Relaxed structures from a DFT study of Sn on Al's site at the threading edge (a-type) dislocation in AlN (P63mc)

They can include metastable forms and reference structures, such as a clean host or a free molecule. Learned potentials proposed many of the starting structures, and made any amorphous part.

The defect in the dipole's cell (Al339N340Sn, charge -2, net moment 1 μB), relaxed in r2SCAN:
680
Lattice="26.4386 0 -0.0002 1.6211 26.9622 -0.0001 0 0 9.9566" pbc="T T T"
Al 23.555 18.997 0.001
N 8.983 9.052 1.826
N 22.177 16.238 1.837
N 20.801 19.009 1.816
N 23.507 19.037 1.819
N 22.19 0.144 1.9
N 18.913 0.166 1.899
N 25.524 0.289 1.899
N 15.592 0.352 1.897
N 2.402 0.453 1.897
N 5.711 0.616 1.899
N 12.272 0.563 1.899
N 8.989 0.674 1.9
N 20.57 2.808 1.897
N 23.808 2.831 1.899
N 17.328 2.883 1.899
N 0.655 2.956 1.899
N 3.97 3.124 1.901
N 14.027 3.062 1.9
N 7.327 3.32 1.904
N 10.674 3.292 1.903
N 19.012 5.505 1.896
N 22.187 5.476 1.894
N 25.376 5.528 1.897
N 15.81 5.618 1.901
N 2.17 5.662 1.902
N 12.53 5.835 1.909
N 5.47 5.878 1.91
N 8.989 6.245 1.936
N 20.66 8.182 1.886
N 23.721 8.188 1.886
N 17.617 8.266 1.887
N 26.774 8.285 1.887
N 14.627 8.44 1.885
N 3.336 8.472 1.883
N 11.751 8.722 1.863
N 6.208 8.759 1.86
N 19.208 10.941 1.878
N 22.189 10.886 1.875
N 25.173 10.95 1.876
N 1.682 11.127 1.879
N 16.266 11.111 1.881
N 4.588 11.372 1.874
N 13.367 11.351 1.877
N 7.487 11.612 1.862
N 10.479 11.603 1.863
N 20.709 13.605 1.865
N 23.664 13.609 1.862
N 17.789 13.779 1.875
N 26.588 13.788 1.87
N 3.061 14.019 1.874
N 14.888 14.015 1.879
N 5.989 14.226 1.873
N 11.969 14.221 1.875
N 8.981 14.295 1.873
N 19.286 16.422 1.859
N 25.08 16.433 1.854
N 1.542 16.676 1.867
N 16.401 16.688 1.877
N 4.483 16.869 1.874
N 13.467 16.876 1.879
N 7.474 16.971 1.878
N 10.483 16.972 1.879
N 17.982 19.349 1.866
N 26.384 19.325 1.85
N 2.908 19.508 1.87
N 15.032 19.532 1.878
N 5.93 19.628 1.88
N 12.023 19.639 1.882
N 8.979 19.672 1.883
N 20.055 21.878 1.869
N 16.846 22.12 1.885
N 27.538 22.078 1.88
N 4.26 22.232 1.886
N 7.41 22.321 1.888
N 10.553 22.333 1.889
N 13.694 22.265 1.888
N 22.156 24.378 1.904
N 18.754 24.602 1.893
N 25.599 24.595 1.899
N 2.478 24.755 1.891
N 15.444 24.822 1.893
N 5.748 24.905 1.893
N 8.98 24.982 1.894
N 12.2 24.955 1.894
N 24.402 21.933 1.965
Al 22.209 17.994 2.446
Al 22.188 1.946 2.476
Al 18.941 1.973 2.475
Al 15.647 2.146 2.476
Al 25.475 2.07 2.479
Al 2.342 2.235 2.479
Al 5.674 2.413 2.479
Al 12.318 2.362 2.478
Al 8.995 2.483 2.478
Al 20.593 4.604 2.479
Al 23.79 4.626 2.48
Al 0.581 4.741 2.482
Al 17.391 4.68 2.48
Al 3.856 4.905 2.485
Al 14.134 4.851 2.483
Al 7.224 5.108 2.502
Al 10.787 5.077 2.506
Al 19.111 7.302 2.483
Al 22.192 7.272 2.482
Al 25.278 7.323 2.483
Al 1.906 7.45 2.487
Al 16.057 7.412 2.486
Al 4.902 7.638 2.49
Al 13.062 7.601 2.489
Al 7.717 7.939 2.499
Al 10.227 7.91 2.494
Al 20.685 9.976 2.48
Al 23.699 9.982 2.479
Al 17.689 10.063 2.483
Al 26.698 10.083 2.481
Al 14.739 10.241 2.483
Al 3.214 10.27 2.482
Al 6.114 10.53 2.48
Al 11.839 10.501 2.479
Al 8.979 10.749 2.479
Al 19.21 12.73 2.477
Al 22.191 12.673 2.473
Al 25.17 12.742 2.474
Al 1.666 12.928 2.476
Al 16.276 12.91 2.479
Al 13.369 13.143 2.48
Al 4.58 13.16 2.478
Al 7.497 13.362 2.482
Al 10.458 13.355 2.483
Al 20.701 15.38 2.468
Al 23.676 15.391 2.462
Al 17.782 15.573 2.474
Al 26.586 15.59 2.469
Al 3.058 15.817 2.474
Al 14.884 15.813 2.478
Al 5.997 16.002 2.48
Al 11.953 15.998 2.482
Al 8.977 16.066 2.482
Al 19.321 18.201 2.463
Al 24.992 18.252 2.452
Al 1.463 18.479 2.463
Al 16.46 18.489 2.474
Al 4.438 18.657 2.474
Al 13.503 18.663 2.479
Al 7.46 18.753 2.479
Al 10.492 18.754 2.48
Al 21.333 20.628 2.505
Al 18.354 21.115 2.461
Al 25.977 21.094 2.458
Al 2.707 21.288 2.463
Al 15.229 21.313 2.47
Al 5.849 21.411 2.473
Al 12.105 21.424 2.475
Al 8.98 21.457 2.476
Al 23.978 23.604 2.488
Al 20.39 23.65 2.46
Al 27.295 23.84 2.461
Al 17.045 23.897 2.466
Al 4.14 24.01 2.47
Al 7.375 24.107 2.473
Al 10.581 24.122 2.474
Al 13.792 24.051 2.471
Al 22.176 26.212 2.468
Al 18.838 26.395 2.469
Al 25.513 26.357 2.474
Al 2.395 26.53 2.474
Al 15.514 26.612 2.472
Al 5.704 26.692 2.475
Al 8.978 26.777 2.475
Al 12.231 26.751 2.474
N 7.688 7.844 4.349
N 10.26 7.824 4.348
N 8.978 10.719 4.335
N 20.693 15.358 4.346
N 23.685 15.353 4.341
N 22.212 17.968 4.308
N 19.312 18.176 4.336
N 25.043 18.187 4.328
N 21.321 20.697 4.317
N 18.937 1.999 4.388
N 22.192 1.975 4.388
N 25.476 2.1 4.387
N 15.641 2.177 4.388
N 2.346 2.269 4.388
N 5.68 2.443 4.393
N 12.311 2.391 4.392
N 8.995 2.507 4.393
N 20.594 4.619 4.384
N 23.791 4.643 4.384
N 17.392 4.696 4.386
N 0.578 4.761 4.386
N 3.853 4.929 4.391
N 14.136 4.872 4.39
N 7.239 5.139 4.398
N 10.766 5.113 4.397
N 19.115 7.299 4.376
N 22.192 7.271 4.376
N 25.274 7.322 4.375
N 1.893 7.442 4.373
N 16.069 7.402 4.375
N 4.871 7.613 4.368
N 13.091 7.576 4.369
N 17.683 10.046 4.371
N 20.681 9.962 4.369
N 23.701 9.968 4.368
N 26.704 10.065 4.369
N 3.221 10.247 4.369
N 14.732 10.218 4.371
N 6.12 10.499 4.359
N 11.834 10.471 4.361
N 19.198 12.709 4.363
N 22.189 12.65 4.358
N 25.182 12.715 4.359
N 1.685 12.9 4.365
N 16.258 12.885 4.368
N 4.598 13.134 4.364
N 13.353 13.117 4.368
N 7.506 13.34 4.356
N 10.45 13.332 4.358
N 17.763 15.546 4.36
N 26.607 15.555 4.354
N 3.079 15.789 4.362
N 14.867 15.788 4.368
N 6.011 15.983 4.364
N 11.942 15.979 4.367
N 8.978 16.05 4.365
N 1.494 18.45 4.351
N 16.452 18.467 4.365
N 4.455 18.643 4.366
N 13.497 18.649 4.371
N 7.467 18.745 4.37
N 10.492 18.746 4.371
N 18.331 21.123 4.371
N 26.073 21.084 4.359
N 2.733 21.292 4.368
N 15.222 21.314 4.377
N 5.859 21.416 4.376
N 12.104 21.427 4.378
N 8.984 21.462 4.378
N 23.932 23.64 4.408
N 20.376 23.69 4.381
N 17.039 23.922 4.382
N 27.308 23.883 4.379
N 4.149 24.036 4.382
N 7.381 24.125 4.382
N 10.583 24.137 4.383
N 13.789 24.068 4.383
N 22.172 26.248 4.391
N 18.83 26.433 4.385
N 25.509 26.388 4.388
N 2.403 26.57 4.386
N 15.506 26.642 4.386
N 5.711 26.723 4.387
N 8.982 26.801 4.387
N 12.228 26.774 4.387
Al 12.543 5.84 4.945
Al 5.451 5.886 4.944
Al 8.98 6.3 4.866
Al 8.981 8.994 4.948
Al 20.86 19.023 4.925
Al 26.364 19.309 4.947
Al 20.066 21.871 4.929
Al 18.921 0.179 4.958
Al 22.199 0.153 4.961
Al 25.512 0.298 4.966
Al 15.596 0.373 4.961
Al 2.395 0.475 4.966
Al 5.707 0.635 4.964
Al 12.274 0.582 4.962
Al 8.989 0.689 4.963
Al 20.574 2.818 4.964
Al 23.809 2.845 4.964
Al 17.332 2.898 4.962
Al 0.649 2.973 4.965
Al 3.964 3.146 4.964
Al 14.031 3.083 4.961
Al 7.325 3.341 4.957
Al 10.674 3.316 4.956
Al 19.019 5.511 4.964
Al 22.189 5.483 4.965
Al 25.371 5.538 4.964
Al 15.823 5.625 4.961
Al 2.155 5.672 4.961
Al 20.662 8.181 4.968
Al 23.721 8.188 4.967
Al 17.623 8.26 4.969
Al 26.769 8.283 4.968
Al 14.635 8.426 4.97
Al 3.326 8.461 4.969
Al 6.21 8.724 4.962
Al 11.748 8.688 4.962
Al 19.206 10.935 4.969
Al 22.191 10.883 4.967
Al 25.177 10.945 4.967
Al 1.688 11.117 4.967
Al 16.26 11.096 4.97
Al 13.357 11.329 4.968
Al 4.596 11.353 4.967
Al 7.494 11.586 4.967
Al 10.466 11.575 4.967
Al 20.711 13.606 4.964
Al 23.671 13.609 4.962
Al 17.783 13.767 4.966
Al 26.595 13.783 4.962
Al 3.069 14.006 4.964
Al 14.876 13.995 4.968
Al 5.997 14.21 4.968
Al 11.956 14.203 4.97
Al 8.978 14.281 4.968
Al 22.198 16.262 4.953
Al 19.295 16.417 4.958
Al 25.076 16.438 4.953
Al 1.54 16.668 4.957
Al 16.4 16.67 4.964
Al 4.483 16.859 4.966
Al 13.462 16.859 4.97
Al 7.473 16.962 4.969
Al 10.479 16.962 4.97
Al 23.54 19.101 4.981
Al 18.015 19.331 4.959
Al 2.892 19.502 4.963
Al 15.047 19.518 4.969
Al 5.922 19.624 4.968
Al 12.027 19.632 4.971
Al 8.977 19.669 4.97
Al 24.378 21.804 5.003
Al 16.857 22.121 4.959
Al 27.526 22.085 4.959
Al 4.245 22.237 4.965
Al 7.404 22.326 4.967
Al 10.554 22.338 4.967
Al 13.701 22.268 4.966
Al 22.178 24.385 4.955
Al 18.77 24.621 4.956
Al 25.575 24.569 4.974
Al 2.462 24.771 4.965
Al 15.453 24.838 4.962
Al 5.739 24.92 4.965
Al 8.978 24.995 4.965
Al 12.202 24.967 4.964
N 11.751 8.722 6.841
N 6.208 8.759 6.838
N 8.983 9.052 6.804
N 7.487 11.612 6.84
N 10.479 11.603 6.841
N 20.709 13.606 6.843
N 23.664 13.611 6.84
N 26.588 13.79 6.848
N 22.178 16.241 6.815
N 19.284 16.42 6.837
N 25.077 16.437 6.831
N 1.544 16.675 6.844
N 20.791 18.998 6.782
N 23.504 19.069 6.809
N 17.981 19.349 6.847
N 26.393 19.316 6.818
N 2.911 19.508 6.85
N 20.041 21.883 6.833
N 24.462 21.951 6.83
N 27.562 22.086 6.845
N 22.192 0.143 6.879
N 18.914 0.165 6.876
N 25.525 0.293 6.877
N 15.592 0.352 6.875
N 2.403 0.455 6.876
N 5.711 0.617 6.877
N 12.272 0.563 6.877
N 8.99 0.674 6.879
N 20.57 2.808 6.875
N 23.808 2.832 6.877
N 17.328 2.883 6.877
N 0.655 2.957 6.877
N 3.971 3.125 6.879
N 14.027 3.062 6.878
N 7.327 3.32 6.882
N 10.674 3.292 6.881
N 19.012 5.505 6.874
N 22.187 5.476 6.873
N 25.376 5.528 6.875
N 15.81 5.618 6.879
N 2.17 5.663 6.88
N 12.53 5.835 6.887
N 5.47 5.878 6.888
N 8.989 6.245 6.915
N 20.66 8.182 6.864
N 23.721 8.188 6.864
N 17.617 8.266 6.865
N 26.774 8.285 6.865
N 14.627 8.44 6.863
N 3.336 8.473 6.861
N 19.208 10.942 6.856
N 22.189 10.886 6.854
N 25.173 10.951 6.854
N 1.682 11.128 6.856
N 16.266 11.111 6.859
N 4.588 11.372 6.852
N 13.367 11.351 6.855
N 17.789 13.779 6.853
N 3.061 14.019 6.852
N 14.888 14.015 6.858
N 5.989 14.226 6.851
N 11.969 14.221 6.854
N 8.981 14.295 6.851
N 16.4 16.688 6.855
N 4.484 16.869 6.852
N 13.467 16.875 6.857
N 7.475 16.971 6.856
N 10.483 16.972 6.857
N 15.031 19.532 6.856
N 5.931 19.627 6.857
N 12.023 19.639 6.86
N 8.98 19.672 6.861
N 16.844 22.121 6.859
N 4.264 22.232 6.861
N 7.411 22.321 6.865
N 10.553 22.333 6.867
N 13.694 22.265 6.865
N 22.151 24.376 6.877
N 18.753 24.603 6.872
N 25.614 24.607 6.877
N 2.481 24.759 6.871
N 15.444 24.822 6.871
N 5.749 24.906 6.871
N 8.981 24.983 6.872
N 12.2 24.955 6.872
Al 20.701 15.382 7.445
Al 23.676 15.393 7.439
Al 26.585 15.593 7.444
Al 22.209 18.002 7.41
Al 19.317 18.197 7.446
Al 24.993 18.259 7.418
Al 1.467 18.476 7.441
Al 18.347 21.117 7.441
Al 26.01 21.091 7.404
Al 2.715 21.289 7.446
Al 15.228 21.313 7.447
Al 20.387 23.649 7.436
Al 23.986 23.602 7.413
Al 27.302 23.84 7.441
Al 17.044 23.897 7.443
Al 4.142 24.01 7.448
Al 13.791 24.051 7.449
Al 22.175 26.21 7.444
Al 18.838 26.396 7.447
Al 15.513 26.612 7.45
Al 22.188 1.946 7.454
Al 18.94 1.973 7.452
Al 15.647 2.147 7.454
Al 25.476 2.072 7.458
Al 2.343 2.236 7.458
Al 5.674 2.413 7.457
Al 12.318 2.362 7.456
Al 8.995 2.483 7.457
Al 20.593 4.604 7.457
Al 23.79 4.626 7.458
Al 0.581 4.742 7.461
Al 17.391 4.68 7.458
Al 3.856 4.906 7.463
Al 14.134 4.851 7.462
Al 7.224 5.108 7.48
Al 10.787 5.077 7.484
Al 19.111 7.302 7.461
Al 22.192 7.272 7.46
Al 25.278 7.323 7.462
Al 16.057 7.412 7.464
Al 1.906 7.45 7.465
Al 4.902 7.638 7.468
Al 13.062 7.601 7.468
Al 7.717 7.939 7.477
Al 10.228 7.91 7.473
Al 20.685 9.976 7.458
Al 23.699 9.983 7.458
Al 17.689 10.063 7.461
Al 26.698 10.083 7.459
Al 14.739 10.241 7.461
Al 3.214 10.27 7.46
Al 6.114 10.53 7.458
Al 11.839 10.501 7.458
Al 8.979 10.749 7.457
Al 19.211 12.731 7.455
Al 22.191 12.674 7.451
Al 25.17 12.743 7.451
Al 1.666 12.929 7.454
Al 16.276 12.91 7.458
Al 13.369 13.143 7.458
Al 4.58 13.16 7.456
Al 7.497 13.362 7.461
Al 10.458 13.355 7.461
Al 17.78 15.571 7.453
Al 3.059 15.816 7.451
Al 14.884 15.813 7.457
Al 5.998 16.002 7.458
Al 11.953 15.998 7.461
Al 8.977 16.065 7.461
Al 16.458 18.489 7.453
Al 4.441 18.657 7.453
Al 13.502 18.663 7.457
Al 7.461 18.752 7.457
Al 10.492 18.754 7.458
Al 21.292 20.621 7.468
Al 5.851 21.412 7.451
Al 12.104 21.424 7.452
Al 8.981 21.457 7.453
Al 7.376 24.107 7.451
Al 10.581 24.122 7.452
Al 25.517 26.362 7.458
Al 2.396 26.532 7.453
Al 5.704 26.692 7.453
Al 8.978 26.778 7.453
Al 12.231 26.751 7.452
N 4.871 7.612 9.346
N 13.091 7.576 9.347
N 7.689 7.843 9.327
N 10.26 7.825 9.326
N 17.682 10.046 9.349
N 20.681 9.961 9.347
N 23.701 9.968 9.346
N 26.705 10.063 9.347
N 3.222 10.246 9.347
N 14.731 10.218 9.349
N 6.12 10.498 9.337
N 11.834 10.471 9.339
N 8.979 10.718 9.313
N 22.188 12.649 9.336
N 19.197 12.707 9.341
N 25.183 12.713 9.337
N 1.687 12.896 9.342
N 16.257 12.884 9.347
N 4.6 13.131 9.342
N 13.352 13.117 9.346
N 7.507 13.339 9.335
N 10.45 13.332 9.336
N 20.689 15.353 9.324
N 23.685 15.351 9.319
N 17.761 15.544 9.339
N 26.616 15.543 9.33
N 3.086 15.783 9.34
N 14.867 15.788 9.347
N 6.014 15.982 9.342
N 11.942 15.979 9.345
N 8.979 16.05 9.343
N 22.195 17.958 9.276
N 19.306 18.172 9.319
N 25.07 18.161 9.299
N 1.514 18.432 9.331
N 16.447 18.466 9.343
N 4.463 18.642 9.344
N 13.495 18.649 9.349
N 7.47 18.744 9.348
N 10.492 18.746 9.35
N 21.225 20.692 9.265
N 26.181 21.035 9.288
N 23.899 23.711 9.338
N 18.934 2.004 9.365
N 22.192 1.976 9.366
N 25.476 2.1 9.366
N 15.64 2.178 9.366
N 2.346 2.269 9.367
N 5.68 2.443 9.371
N 12.31 2.392 9.371
N 8.995 2.508 9.371
N 20.594 4.619 9.362
N 23.791 4.643 9.362
N 17.391 4.697 9.364
N 0.578 4.76 9.364
N 3.853 4.929 9.369
N 14.135 4.873 9.368
N 7.239 5.138 9.377
N 10.766 5.113 9.375
N 19.115 7.299 9.354
N 22.192 7.271 9.354
N 25.274 7.321 9.353
N 1.893 7.441 9.352
N 16.069 7.402 9.353
N 18.303 21.13 9.352
N 2.754 21.293 9.352
N 15.213 21.315 9.355
N 5.866 21.417 9.354
N 12.102 21.427 9.356
N 8.986 21.462 9.356
N 20.366 23.694 9.362
N 17.034 23.926 9.36
N 27.307 23.877 9.362
N 4.152 24.037 9.36
N 7.382 24.126 9.361
N 10.583 24.137 9.361
N 13.787 24.069 9.361
N 22.162 26.263 9.368
N 18.827 26.437 9.363
N 25.51 26.386 9.371
N 2.403 26.57 9.365
N 15.505 26.644 9.364
N 5.712 26.724 9.365
N 8.982 26.802 9.366
N 12.228 26.775 9.365
Al 8.98 6.3 9.844
Al 18.915 0.187 9.936
Al 22.198 0.154 9.938
Al 25.512 0.296 9.945
Al 15.594 0.375 9.939
Al 2.395 0.474 9.944
Al 5.707 0.635 9.943
Al 12.273 0.583 9.941
Al 8.989 0.69 9.941
Al 20.574 2.818 9.942
Al 23.809 2.845 9.942
Al 17.33 2.9 9.941
Al 0.649 2.973 9.944
Al 3.964 3.146 9.942
Al 14.03 3.084 9.94
Al 7.325 3.341 9.936
Al 10.674 3.316 9.935
Al 19.019 5.512 9.943
Al 22.189 5.483 9.943
Al 25.371 5.537 9.942
Al 15.823 5.626 9.939
Al 2.155 5.672 9.939
Al 12.542 5.841 9.923
Al 5.451 5.885 9.922
Al 20.662 8.18 9.946
Al 23.721 8.188 9.946
Al 17.623 8.26 9.947
Al 26.769 8.282 9.946
Al 14.635 8.426 9.948
Al 3.326 8.46 9.948
Al 6.21 8.723 9.94
Al 11.748 8.688 9.94
Al 8.981 8.994 9.926
Al 19.206 10.934 9.947
Al 22.191 10.882 9.945
Al 25.178 10.944 9.945
Al 1.689 11.114 9.945
Al 16.259 11.096 9.948
Al 13.357 11.329 9.947
Al 4.597 11.352 9.945
Al 7.495 11.586 9.945
Al 10.467 11.575 9.945
Al 20.71 13.603 9.943
Al 23.671 13.605 9.94
Al 17.782 13.766 9.945
Al 26.599 13.775 9.94
Al 3.072 14.002 9.943
Al 14.876 13.995 9.946
Al 5.998 14.21 9.946
Al 11.956 14.202 9.948
Al 8.979 14.281 9.946
Al 22.193 16.252 9.931
Al 19.292 16.414 9.937
Al 25.088 16.418 9.932
Al 1.548 16.656 9.936
Al 16.399 16.67 9.942
Al 4.486 16.857 9.944
Al 13.462 16.859 9.948
Al 7.474 16.962 9.947
Al 10.479 16.962 9.949
Al 20.85 19.027 9.908
Al 18.009 19.333 9.935
Al 26.394 19.29 9.923
Al 2.901 19.501 9.939
Al 15.044 19.519 9.947
Al 5.926 19.624 9.947
Al 12.027 19.633 9.949
Al 8.978 19.669 9.948
Sn 24.1 21.573 9.892
Al 20.029 21.875 9.914
Al 16.842 22.126 9.941
Al 27.539 22.077 9.942
Al 4.255 22.239 9.945
Al 7.407 22.327 9.946
Al 10.553 22.338 9.946
Al 13.697 22.269 9.945
Al 22.158 24.413 9.931
Al 18.763 24.627 9.934
Al 25.565 24.557 9.949
Al 2.461 24.77 9.942
Al 15.45 24.84 9.94
Al 5.74 24.922 9.944
Al 8.979 24.996 9.944
Al 12.201 24.968 9.943
